## Ca3Cd(O2)4 (R-3)
HSE06 results
calculated min. direct gap: 4.98 eV
calculated band gap with SOC: 4.81 eV
mass density: 3.82 g/cm^3
formation energy ΔE_cp relative to the most competing phases: 91 meV/atom

## monoclinic V2OF8 (Cc, monoclinic)
r²SCAN+U+rVV10 results
energy of exfoliation: 16.0 meV/Å^2

## rhombohedral Cs3La4AgTe8 (R3m, rhombohedral)
r2SCAN results
formation energy from the elements: -1.6 eV/atom

## Mo17TcS36 (Amm2)
HSE06+D3 results
mass density: 5.33 g/cm^3

## monoclinic WRe (P2_1/m, monoclinic), spin-unpolarized
r2SCAN results
formation energy from the elements: 0.1 eV/atom

## tetragonal V3W2Pb2 (I4/mmm, tetragonal)
r2SCAN results
maximum local magnetic moment: 1.29 μB
saturation magnetization: 0.00 T
absolute value of the spin polarization at E_F: 0.00 %
energy advantage of parallel spin alignment over the best alternative arrangement: -20 meV per magnetic atom

## Sc5Se6S2 (R-3m), (01-12) surface
r²SCAN+rVV10 results
surface formation energy: 0.4 J m⁻²

## orthorhombic Zn3Se2S (Cmc2_1, orthorhombic), Li on the Zn site
the study of a defect (r²SCAN+rVV10, against HSE06's band edges, with one trapped carrier's self-interaction removed) results
defect formation enthalpy at mid-gap E_F under the growth conditions most favourable to the defect: -0.15 eV

## trigonal Ti2Nb2Sb2N3 (P-3m1, trigonal)
r2SCAN results
atomic volume: 15 Å³/atom

## rhombohedral KZr2N2Se2 (R-3m, rhombohedral)
r2SCAN results
atomic volume: 19 Å³/atom

## monoclinic Dy3CdO2(BH4)2Br4F (Pm, monoclinic)
HSE06 results
remark: 4f levels left out
calculated min. direct gap: 4.64 eV

## tetragonal CoMnS2 (I-42d, tetragonal)
HSE06 results
calculated min. direct gap: 2.72 eV

## orthorhombic Nb2VS4 (Pnnm, orthorhombic), (010) surface
r2SCAN results
surface formation energy: 1.1 J m⁻²

## hexagonal HfNi3 (P6_3/mmc, hexagonal)
r2SCAN results
average energy of a set of vacancies: 2.04 eV

## tetragonal RuZn (P4/nmm, tetragonal)
LDA results
mass density: 10.65 g/cm^3
formation energy ΔE_cp relative to the most competing phases: 45 meV/atom
N(E_F): 0.38 per eV per atom

## orthorhombic Ta2Fe3AlSb (Pnma, orthorhombic)
HSE06 results
calculated min. direct gap: 1.40 eV
calculated band gap with SOC: 1.31 eV